Computed values

diamond cubic silicon, vanadium at an interstitial site, charge 0, spin 5/2, about Td symmetry, nucleus: Si with 4 Si at 2.35 to 2.40 Å and 1 V at 2.72 Å, 2.72 Å from the atom with the most spin, mean of 6 alike; HSE06 (remark: the ground state is unsure); atomic spin population (Voronoi partitioning) 0.087 electrons; spin-up minus spin-down s occupation in the atom's PAW sphere -0.004 electrons; integrated p spin density inside the atomic PAW sphere 0.009 electrons; Nd↑ − Nd↓ in the atom's PAW sphere 0.008 electrons